At the HSE level, Mg4LuKS6 [R-3m] shows an energy of formation of -1.7 eV/atom. According to r²SCAN, Mn2Cu10S7 [Cc] has a net moment of 0.0 μB/atom. At the r²SCAN level, 10H-silicon carbide [P3m1] shows a largest coupling of a longitudinal thickness vibration of 0.0 %, a largest longitudinal piezoelectric strain coefficient of 0.1 pC/N, a largest longitudinal piezoelectric stress coefficient of 0.07 C/m², a largest transverse coefficient e31,f of a clamped film of 0.03 C/m², a largest longitudinal piezoelectric voltage coefficient of 1.5 mV m/N and a largest harvesting figure e31,f²/ε of 0.0 GPa. According to Boltzmann equation in r2SCAN, Mg4YKSe6 [P-3m1] (temperature: 300) has a mean lattice thermal conductivity at 300 K by the Boltzmann equation in r2SCAN of 7.21 W/(m K), a lattice thermal conductivity in r2SCAN at 300 K in the worst direction of 2.67 W/(m K), a ratio of the lattice thermal conductivity in r2SCAN at 300 K in the best direction to that in the worst of 3.6, a mean width of the phonons, as a share of their frequency, in r2SCAN at 300 K of 1.0 % and a share of the lattice thermal conductivity that is tunnelling between modes at 300 K by the Boltzmann equation in r2SCAN of 2.00 %.